{"formula": "ordered Sr0.5Ca0.5O2", "sg": "C2/m", "xc": "AFQMC", "cohesive energy of the solid [eV/atom]": 4.521}